Calculated properties

3/4-ML F-covered GaN(0001) (ML = one F per top Ga) after uptake of 7.6 HF per nm², simulation cell with a 1.05 nm² cross-section parallel to the surface | r²SCAN+rVV10 (remark: a rebuilt layer, which a real surface needn't reach; the polar slab has an unscreened field) | ΔE_vac vs. the unmodified surface (referenced to the potential deep in the slab): -0.33 eV
pristine AlN(101̄0), ordered monolayer of the sulfonic acid C10H5F17O3S (R-SO3H → RSO3* + H*, R = 1H,1H,2H,2H-perfluorodecyl, H* on a surface anion), grafting density 2.16 molecules/nm², 1 per simulation cell | optB88-vdW on rev-vdW-DF2 geometries (remark: this kind of calculation missed its lab check; such changes were mostly too negative) | change in work function after coating, taken as the vacuum-level step with band bending neglected: -0.48 eV